Q: What does PET-OMAD-S (machine-learned potential) give for Hf3ZrSi4Se2S2 in I4mm?
A: The incompressibility is 125 GPa.

Task: estimate the DFT (PBEsol) result for Sb substituting for Se (site 2 of 5) in Mo4Se5Te3 in P3m1 (1 in 15) (remark: doubtful: it includes the strain energy of another functional's geometry).
Answer: substitution energy 1.83 eV

Q: What does DFT (PBEsol) give for the (010) surface of alpha-V2O5 in Pmmn (5.8 Å film)?
A: The electron affinity is 5.07 eV.
Experiment gives V2O5 (Pmmn) an electron affinity of 6.46 eV.

Q: What does DFT-LDA give for SnGe in P-6m2, no. 187?
A: The average volume per atom is 27.6 Å^3/atom.

Q: What does DFT (PBEsol) give for a neutral N interstitial in δ-MoN in P63mc (32-atom cell)?
A: The largest displacement of a host atom is 0.335 Å.

Q: What does DFT (PBE) give for ZrTi2C3 in P-3m1, no. 164?
A: The average volume per atom is 11.1 Å^3/atom.

Task: estimate the PET-MAD-S 1.6 (machine-learned potential) result for Al3P2As in P3m1, no. 156.
Answer: average volume per atom 21.3 Å^3/atom

Task: estimate the DFT-LDA result for Ag2PdSn in Pmmn, no. 59.
Answer: formation energy from the elements -0.22 eV per atom

Q: What does DFT (PBE) give for the (010) surface of HfSn3O8 in Cmmm (6.9 Å film)?
A: The ionization energy is 7.60 eV.

Task: estimate the DFT (PBE) result for HfNbO4(1 0 0) in Pmmn, no. 59 (thickness t = 7.1 Å).
Answer: mean nearest-neighbor separation 2.005 Å, distance between the top and bottom atomic planes of the slab 5.652 Å and minimum distance between any two atoms 1.952 Å

Q: What does DFT (PBE) give for K4ZnP2 in R-3m?
A: The theoretical energy gap is 1.09 eV.

Q: What does DFT (PBE) give for RbMoRuAs2(1 0 0) in I-4m2, no. 119 (thickness t = 7.8 Å)?
A: The density of states within about 0.2 eV of the Fermi energy is 1.023 states/eV per atom.

Task: estimate the PET-MAD-S 1.6 (machine-learned potential) result for Li4Zn4Sb3P in P-43m, no. 215.
Answer: average volume per atom 19.7 Å^3/atom

Task: estimate the DFT-LDA result for WRu3 in P63/mmc.
Answer: theoretical energy gap 0.00 eV

Task: estimate the SevenNet-l3i5 (machine-learned potential) result for monoclinic zirconia(0 1 0) in P21/c, no. 14 (thickness t = 7.9 Å).
Answer: surface energy γ 2.00 J m⁻²
In experiments on ZrO2 (monoclinic, P21/c), the mean surface energy is 3.4 J/m² (surface enthalpy, anhydrous surface, averaged over facets, calorimetry on nanoparticles).

Q: What does DFT (PBE) give for In substituting for Zn (InZn) in PdZnAl4 in I222, no. 23 ((100)-oriented, in-plane biaxial strain of -1.2%, 1 of 4 sites doped)?
A: The a is 4.961 Å, the cell length b is 6.162 Å, the unit cell dimension c is 6.401 Å, the doped-site bond distance d_avg, averaged over the 10 nearest neighbours is 2.750 Å and the relative variation of the volume per atom is 1.640 %.

Task: estimate the DFT (PBEsol) result for the (010) surface of CoAuInBi in Pmn21 (21.3 Å film).
Answer: density of states within about 0.2 eV of the Fermi energy 0.691 states/eV per atom, DOS spin polarization near EF -5.58 % and largest on-site spin moment 0.768 μB

Task: estimate the DFT (PBE) result for Ge3Sn5 in Cm.
Answer: formation energy from the elements 0.04 eV per atom

Q: What does DFT (PBE) give for FeB-type YNi(0 0 1) (thickness t = 5.4 Å)?
A: The work function Φ is 2.91 eV.

Task: estimate the DFT (PBEsol) result for tetragonal rutile tin dioxide(0 0 1) (thickness t = 8.0 Å).
Answer: electron affinity 5.92 eV
In the lab, SnO2 (P42/mnm) shows an electron affinity of 4.8 eV.

Task: estimate the DFT (PBE) result for neutral antisite Li on the P sublattice (LiP) in Li2Fe2PAs in P4mm, no. 99 (supercell size: 24 atoms).
Answer: density of states within about 0.4 eV of the Fermi energy 0.493 states/eV per atom, DOS spin polarization near EF -23.20 %, total spin moment ms of the cell 6.004 μB and largest on-site spin moment 1.884 μB

Q: What does DFT (PBE) give for a neutral Si vacancy (site 3 of 6) in Si3CGe2 in Cm (36-atom cell)?
A: The density of states within about 0.4 eV of the Fermi energy is 0.171 states/eV per atom.

Q: What does MACE-MPA-0 (machine-learned potential) give for Zr3Ru2WSi3 in Amm2, no. 38?
A: The formation energy from the elements is -0.83 eV per atom.

Task: estimate the PET-OMat-S (machine-learned potential) result for TaNbN2 in P-6m2, no. 187 (remark: without LO-TO splitting).
Answer: highest phonon wavenumber at q = 0 (without LO–TO splitting) 623 cm^-1

Task: estimate the vdW-DF-cx result for gallium antimonide in Pa-3, no. 205 (remark: doubtful: it includes the strain energy of another functional's geometry).
Answer: formation energy from the elements -0.03 eV per atom
Experiment gives GaSb (F-43m) a formation enthalpy of -43.9 kJ/mol (298 K).

Q: What does DFT (PBE) give for the (11-20) surface of HfNbCrN3 in P3m1 (7.9 Å film) (remark: doubtful)?
A: The theoretical energy gap is 0.00 eV.

Task: estimate the SevenNet-l3i5 (machine-learned potential) result for Ta2NbRu3 in P4/mmm, no. 123 (remark: without LO-TO splitting).
Answer: highest phonon wavenumber at q = 0 (without LO–TO splitting) 148 cm^-1

Q: What does PBE+D3(BJ) give for a freestanding sheet of TiPBr in Pmmn, no. 59 (layer number N = 1) (remark: doubtful)?
A: The density of states within about 0.2 eV of the Fermi energy is 0.181 states/eV per atom.

Task: estimate the DFT (PBE) result for a freestanding sheet of Co2ICl3.
Answer: net magnetic moment μ 0.98 μB/atom

Task: estimate the DFT (PBE) result for HfZrO4 in I41/a.
Answer: formation energy from the elements -3.47 eV per atom

Q: What does DFT (PBE) give for V substituting for Cd in Cd2TeSe in P-4m2 (1 in 16) (remark: doubtful: the moment doesn't fit the electron count, so bands are partly filled on this k-mesh)?
A: The theoretical maximum bandgap in the neighbourhood of the Fermi energy is 0.432 eV and the theoretical electronic gap between occupied and empty levels is 0.000 eV.

Task: estimate the PET-OMat-S (machine-learned potential) result for a neutral Ga-site vacancy (VGa) in GaAl3N4 in P3m1, no. 156 (in-plane strain: +3% biaxial, plane: (0001), cell size: 32 atoms, μi = μi(pure element)).
Answer: E_form 6.97 eV